DFT results

r2SCAN+rVV10 predicts that amorphous 44.9In2O3–34.8SnO2–20.3WO3 (mol%) (remark: a learned potential made the glass; this method failed its lab check; its conductivities tend to be low) has an Allen–Feldman κ at 100 K of 0.412 W/(m·K), an Allen–Feldman κ at 150 K of 0.539 W/(m·K), an Allen–Feldman κ at 200 K of 0.627 W/(m·K), an Allen–Feldman κ at 250 K of 0.688 W/(m·K), an Allen–Feldman κ at 400 K of 0.784 W/(m·K) and an Allen–Feldman κ at 500 K of 0.813 W/(m·K).
r2SCAN+rVV10 gives amorphous 79.5TiO2–20.5La2O3 (mol%) (remark: a learned potential made the glass; this method failed its lab check; its conductivities tend to be low) an Allen–Feldman κ at 100 K of 0.423 W/(m·K), an Allen–Feldman κ at 150 K of 0.601 W/(m·K), an Allen–Feldman κ at 200 K of 0.731 W/(m·K), an Allen–Feldman κ at 250 K of 0.824 W/(m·K), an Allen–Feldman κ at 400 K of 0.975 W/(m·K) and an Allen–Feldman κ at 500 K of 1.02 W/(m·K).
r2SCAN+rVV10 predicts that amorphous 91.9ZrO2–4.9Ta2O5–3.2La2O3 (mol%) (remark: a learned potential made the glass; this method failed its lab check; its conductivities tend to be low) has an Allen–Feldman κ at 100 K of 0.455 W/(m·K), an Allen–Feldman κ at 150 K of 0.651 W/(m·K), an Allen–Feldman κ at 200 K of 0.791 W/(m·K), an Allen–Feldman κ at 250 K of 0.889 W/(m·K), an Allen–Feldman κ at 400 K of 1.04 W/(m·K) and an Allen–Feldman κ at 500 K of 1.09 W/(m·K).
r2SCAN+rVV10 predicts that amorphous 60Al2O3–40SrO (mol%) (remark: a learned potential made the glass; this method failed its lab check; its conductivities tend to be low) has an Allen–Feldman κ at 600 K of 1.13 W/(m·K).
r2SCAN+rVV10 gives amorphous Sb28Si20Te30Se22 (remark: a learned potential made the glass; this method failed its lab check; its conductivities tend to be low) an Allen–Feldman κ at 100 K of 0.114 W/(m·K), an Allen–Feldman κ at 150 K of 0.118 W/(m·K), an Allen–Feldman κ at 200 K of 0.120 W/(m·K), an Allen–Feldman κ at 250 K of 0.122 W/(m·K), an Allen–Feldman κ at 400 K of 0.123 W/(m·K) and an Allen–Feldman κ at 500 K of 0.123 W/(m·K).
r2SCAN+rVV10 predicts that amorphous Nb70Si22Ta8 oxide (remark: a learned potential made the glass; the cells have voids; this method failed its lab check; its conductivities tend to be low) has an Allen–Feldman κ at 100 K of 0.384 W/(m·K), an Allen–Feldman κ at 150 K of 0.520 W/(m·K), an Allen–Feldman κ at 200 K of 0.615 W/(m·K), an Allen–Feldman κ at 250 K of 0.685 W/(m·K), an Allen–Feldman κ at 400 K of 0.808 W/(m·K) and an Allen–Feldman κ at 500 K of 0.851 W/(m·K).
r2SCAN+rVV10 predicts that amorphous Ge36Te42Se22 (remark: a learned potential made the glass; this method failed its lab check; its conductivities tend to be low) has an Allen–Feldman κ at 600 K of 0.136 W/(m·K).
r2SCAN+rVV10 predicts that amorphous Si58N33O9 at 2.595 g/cm³ (remark: a learned potential made the glass; this method failed its lab check; its conductivities tend to be low) has an Allen–Feldman κ at 100 K of 0.417 W/(m·K), an Allen–Feldman κ at 150 K of 0.616 W/(m·K), an Allen–Feldman κ at 200 K of 0.751 W/(m·K), an Allen–Feldman κ at 250 K of 0.843 W/(m·K), an Allen–Feldman κ at 400 K of 0.984 W/(m·K) and an Allen–Feldman κ at 500 K of 1.03 W/(m·K).
r2SCAN+rVV10 gives amorphous Al0.6La0.33Mg0.07O1.047N0.278 (remark: a learned potential made the glass; this method failed its lab check; its conductivities tend to be low) an Allen–Feldman κ at 600 K of 1.05 W/(m·K).
r2SCAN+rVV10 gives amorphous Sb5S48Te47 (remark: a learned potential made the glass; this method failed its lab check; its conductivities tend to be low) an Allen–Feldman κ at 100 K of 0.136 W/(m·K), an Allen–Feldman κ at 150 K of 0.142 W/(m·K), an Allen–Feldman κ at 200 K of 0.145 W/(m·K), an Allen–Feldman κ at 250 K of 0.146 W/(m·K), an Allen–Feldman κ at 400 K of 0.148 W/(m·K) and an Allen–Feldman κ at 500 K of 0.148 W/(m·K).
r2SCAN+rVV10 predicts that amorphous 95.3TiO2–4.7Bi2O3 (mol%) (remark: a learned potential made the glass; this method failed its lab check; its conductivities tend to be low) has an Allen–Feldman κ at 600 K of 1.30 W/(m·K).
r2SCAN+rVV10 predicts that amorphous 82SiO2–12.4Al2O3–5.6CaO (mol%) (remark: a learned potential made the glass; this method failed its lab check; its conductivities tend to be low) has an Allen–Feldman κ at 100 K of 0.450 W/(m·K), an Allen–Feldman κ at 150 K of 0.631 W/(m·K), an Allen–Feldman κ at 200 K of 0.758 W/(m·K), an Allen–Feldman κ at 250 K of 0.850 W/(m·K), an Allen–Feldman κ at 400 K of 1.01 W/(m·K) and an Allen–Feldman κ at 500 K of 1.07 W/(m·K).